Calculated properties

NaLaGa4S8 (Fddd) | r2SCAN | mean Bader basin volume (Na) 10.2 Å³ | mean Bader basin volume (La) 21.5 Å³ | mean Bader basin volume (Ga) 12.3 Å³ | mean Bader basin volume (S) 29.4 Å³
CdNaCsCl<sub>4</sub> (P2<sub>1</sub>/m) | HSE06 | calculated least direct gap 5.26 eV | calculated band gap with spin-orbit coupling 5.25 eV
LaSAt (R-3m) | r2SCAN+rVV10 | field gradient Vzz (La) 2.95 ×10²¹ V/m² | field gradient's asymmetry (La) 0.00 | quadrupole coupling size (La) 14.7 MHz | highest NQR line (La) 3.15 MHz | field gradient Vzz (S) -0.72 ×10²¹ V/m² | field gradient's asymmetry (S) 0.00
AuBa<sub>2</sub>O<sub>2</sub>Br (R-3m) | r2SCAN+rVV10 | shear modulus 14.0 GPa | Young's modulus 38.2 GPa | Poisson ratio 0.37 | density 6.08 g/cm³ | hydrostatic bulk modulus 47.4 GPa | universal anisotropy index 0.68